[rev-vdW-DF2] CH2CH2OH* on CH2CHCHCH2-precovered Mo(110), 1.8 CH2CHCHCH2 nm⁻², 1.12 nm² cell (remark: the layer has a lower arrangement that the search missed): r(O–H) within the adsorbate = 0.98 Å